PBE+D3(BJ) run on ZrCl₄ (zirconium chloride) (P2/c), biaxial ε∥ = -1.2%, (010) plane finished: energy relative to the unstrained cell = 0.951 meV/atom, mean in-plane stress, positive in tension = -0.353 GPa
SevenNet-0 (machine-learned potential) run on Ga4AlAs5 (Imm2), +2.25% uniaxial strain along [010], other dimensions held finished: energy relative to the unstrained cell = 3.685 meV/atom, uniaxial stress, positive in tension = 2.152 GPa
GGA-PBEsol run on Al₃AsP₂ (Imm2), uniaxial strain ∥ [001]: -2.25% finished: energy relative to the unstrained cell = 2.583 meV/atom, uniaxial stress, positive in tension = -1.661 GPa
Stillinger-Weber (force field) run on zinc-blende CdTe (F-43m), +0.75% biaxial strain in the (001) plane finished: energy relative to the unstrained cell = 0.557 meV/atom, mean in-plane stress, positive in tension = 0.343 GPa